the gas-phase dissociative electron attachment e⁻ + GaCl(NH3) → Ga(NH3) + Cl⁻ by PBE0-D3(BJ)//ωB97X-D3(BJ) (remark: not checked against measurements) -> thermodynamic energy threshold E_thr at 0 K 1.22 eV